We ran r²SCAN on r²SCAN+rVV10 geometries on an O atom (bonded to H and C, and to Hf of the surface; donating an H bond to F) of intact adsorbed MeOH on amorphous HfO2 with a surface fluorine density of 6.7 nm⁻² (coverage = 0.84/nm2) (remark: one small patch, and a learned potential made the glass; the surface is metastable, as it has a lower form; a bond of the surface opens) and found that its O Bader charge (ground state) is -1.26 e, its q_Bader(O) with the core hole (hole charge included) is -0.75 e and its screening electrons gained by the adsorbate with the core hole (Bader count, which overstates charge transfer) is 0.17.

We ran r²SCAN on hafnium on the zirconium site adjacent to lanthanum on the zirconium site in m-ZrO2 (charge -1, atom: O with 2 Zr at 2.13 to 2.20 Å, 1 Hf at 2.14 Å and 1 La at 2.33 Å, 2.1 Å from the defect) and found that its net Bader charge on O in the ground state is -1.35 e and its Δq_Bader(O) relative to the pristine bulk is 0.01 e.

When a surface O atom (bonded to 2 Ti, and to Ta of the adsorbate; 0.1 Å above the adsorbate-free surface's top heavy atom) beside intact adsorbed TaCl5 on bare anatase TiO2(101) (coverage 0.86 per nm²) is calculated with r²SCAN on r²SCAN+rVV10 geometries, the O Bader charge (ground state) is -1.21 e and the q_Bader(O) with the core hole (hole charge included) is -0.78 e.

When a surface O atom (bonded to Si, and to Ga of the adsorbate; 0.3 Å below the adsorbate-free surface's top heavy atom) beside the adsorbed product of the step O-GaMe2* + O3 → O-GaMe(OOOMe)* (earlier: GaMe3 binds at O-H and loses Me as CH4) on α-cristobalite SiO2(101) slab with single (Q3) silanols at a coverage of 4.9 nm⁻² (coverage = 0.61/nm2) is calculated with r²SCAN on r²SCAN+rVV10 geometries (remark: the product may have lower forms), the O Bader charge (ground state) is -1.49 e and the q_Bader(O) with the core hole (hole charge included) is -0.83 e.